Simulation summary

Within r²SCAN, CrFe2 [Fmmm] is found to have a DOS within ~0.4 eV of EF of 0.762 states/eV per atom and a maximum spin magnetic moment on a single atom of 2.416 μB.
MoReS3Se [P3m1, #156] ((0001)-plane biaxial strain: +2.4%) was studied in GGA-PBE (remark: doubtful), where its DOS within ~0.4 eV of EF equals 0.473 states/eV per atom and its spin polarisation in the vicinity of the Fermi level equals 19.24 %.
Within rev-vdW-DF2, Au7Pd3Sn2Bi3 [P3m1, #156] is found to have a DOS within ~0.4 eV of EF of 0.399 states/eV per atom.
HfTa3O8 [R-3, #148] (under 3 GPa) was studied in GGA-PBEsol, where its DOS within ~0.4 eV of EF equals 0.631 states/eV per atom.
Within r²SCAN, CrN [I4/mmm, #139] (under 5 GPa) (remark: doubtful) is found to have a DOS within ~0.4 eV of EF of 0.114 states/eV per atom.
Within LDA, NbWMo2Se8 [P-6m2, #187] is found to have a DOS within ~0.4 eV of EF of 0.221 states/eV per atom.
NbO2 [C2/m, #12] (+2.4% (100) biaxial strain, out-of-plane dimension fixed) was studied in AM05, where its DOS within ~0.4 eV of EF equals 0.294 states/eV per atom.
Within r²SCAN, TiRu3O8 [C2/m, #12] (-1% uniaxial deformation along [001]) is found to have a DOS within ~0.4 eV of EF of 0.634 states/eV per atom, an energy relative to the unstrained structure of 0.437 meV/atom and a σ (uniaxial, tension positive) of -1.123 GPa.
PdCo2NiSi8 [C2/m, #12] was studied in LAK, where its DOS within ~0.4 eV of EF equals 0.175 states/eV per atom.
Within r²SCAN, Hf2VSnSe8 [P-3m1, #164] is found to have a DOS within ~0.4 eV of EF of 0.240 states/eV per atom, a spin polarisation in the vicinity of the Fermi level of 65.59 % and a maximum spin magnetic moment on a single atom of 1.473 μB.
FeSb [Cmcm, #63] was studied in LAK, where its DOS within ~0.4 eV of EF equals 0.580 states/eV per atom and its maximum spin magnetic moment on a single atom equals 2.353 μB.
Within revPBE+D3(BJ), CuGe2N3 [Cmc21] is found to have a DOS within ~0.4 eV of EF of 0.049 states/eV per atom.
Within GGA-PBE, Li2Zn2GaSb [Pm] is found to have a DOS within ~0.4 eV of EF of 0.180 states/eV per atom.
Within GGA-PBE, MnFePtCo [Pmmm, #47] ((100)-plane biaxial strain: +1%) is found to have a DOS within ~0.4 eV of EF of 1.179 states/eV per atom, a maximum spin magnetic moment on a single atom of 3.070 μB, an energy relative to the unstrained structure of 1.652 meV/atom and an average in-plane stress (tensile positive) of 2.156 GPa.
As8Te9 [R-3m] was studied in r²SCAN+D3(BJ), where its DOS within ~0.4 eV of EF equals 0.158 states/eV per atom.
geversite (PtSb2) was studied in PW91, where its DOS within ~0.4 eV of EF equals 0.209 states/eV per atom.
Within GFN1-xTB (tight binding), TaW3S4Se4 [P3m1, #156] is found to have a DOS within ~0.4 eV of EF of 0.264 states/eV per atom.
NbWAl10 [P312, #149] ((0001)-plane biaxial strain: +1%) was studied in r²SCAN (remark: doubtful), where its DOS within ~0.4 eV of EF equals 0.272 states/eV per atom.
TaWSe4 [Pmmn, #59] was studied in LDA (remark: doubtful), where its DOS within ~0.4 eV of EF equals 0.458 states/eV per atom.
Within GGA-PBE, MoSn3S8 [R-3m, #166] ((0001)-plane biaxial strain: +1.2%) is found to have a DOS within ~0.4 eV of EF of 0.484 states/eV per atom, an energy relative to the unstrained structure of 1.340 meV/atom and an average in-plane stress (tensile positive) of 0.815 GPa.
Within MS2, HfCo6Ge3Si3 [P-6m2] is found to have a DOS within ~0.4 eV of EF of 0.462 states/eV per atom.
Within r²SCAN, ordered Ta0.75Nb0.25O2 [P2/m, #10] is found to have a DOS within ~0.4 eV of EF of 0.388 states/eV per atom.
Within GGA-PBEsol, ordered W0.75Mo0.25Te2 [Pm, #6] ((001)-plane biaxial strain: +3%) is found to have a DOS within ~0.4 eV of EF of 0.347 states/eV per atom.
Within rVV10, Sn2ZrMo2S10 [P-3m1] is found to have a DOS within ~0.4 eV of EF of 0.365 states/eV per atom, a spin polarisation in the vicinity of the Fermi level of -0.91 % and a maximum spin magnetic moment on a single atom of 0.097 μB.